Computed values

With PBEsol+D3, we obtain for tetragonal AlGaP2(100) (P-4m2, tetragonal) (t_film = 9.7 Å) an ionisation energy of 5.55 eV.
Calculations on Sn5Si3 (P-43m) with PET-OMAD-S (machine-learned potential) yield a G_H of 23.91 GPa, a VRH Young's modulus of 62.10 GPa, a maximum zone-centre phonon frequency ω_max of the modelled cell of 323.3 cm⁻¹ and an alloy formation energy referenced to the Fd-3m phases of silicon and tin of 128.0 meV/atom.